Calculated properties

1. a-Al₂O₃ functionalized with OH at 7.2 groups/nm², O atom (bonded to H and P; accepting an H bond from O, donating an H bond to O) of intact adsorbed BuPO3H2, 0.45 nm⁻² coverage: r2SCAN ΔSCF on r2SCAN+rVV10 geometries (remark: not checked against measurements; one small patch, and a learned potential made the glass; the surface is metastable, as it has a lower form) core-level O 1s binding-energy shift (relative to O bonded to H and P in gaseous BuPO3H2) -1.06 eV, initial-state part of the O 1s shift (relative to O bonded to H and P in gaseous BuPO3H2) 0.27 eV, final-state (screening) part of the O 1s shift (relative to O bonded to H and P in gaseous BuPO3H2) -1.33 eV
2. SiO2 on Si0.75Ge0.25(110) strained to Si, O atom (bonded to 2 Si at 1.64 Å with an angle of 123°; 2.7 Å from the defect's centre; 3.6 Å into the amorphous SiO2 from the interface) at a Si dangling bond (backed by three O) with added OH (charge 0; 4.5 Å into the amorphous SiO2 from the interface) in a stack: HSE06 ΔSCF (remark: atoms' shifts narrowly missed their lab check; one small model of the interface) O 1s core-level shift with respect to the mean binding energy in the interior of a-SiO₂ without the defect 0.13 eV
3. monoclinic HfO2 (P21/c), Sr on Hf's site next to Zr on Hf's site, charge -2, atom: O with 1 Zr at 1.94 Å, 1 Hf at 2.04 Å and 1 Sr at 2.29 Å, 1.9 Å from the defect: PBEsol ΔSCF on r2SCAN geometries (remark: such values missed their lab check) O 1s XPS chemical shift vs. the equivalent site in the defect-free crystal -0.97 eV, O 1s core-level shift with respect to the site-averaged pristine bulk value -1.21 eV
4. amorphous In-Ga-Zn oxide (In:Ga:Zn = 2:1:2), O atom (of a hydroxyl; neighbours In at 2.07 Å (which has 6 O), In at 2.17 Å (5 O); H at 0.979 Å; 0.98 Å from the defect) at interstitial H (charge +1; as a hydroxyl; nearest metals In at 2.5 Å, In at 2.5 Å, In at 2.7 Å, Zn at 3.0 Å and In at 3.3 Å): r2SCAN ΔSCF (remark: a learned potential made the glass; without the cell's charged background, about 0.2 eV higher per unit of positive charge) XPS chemical shift ΔEb of the O 1s level relative to its mean in the defect-free film 1.06 eV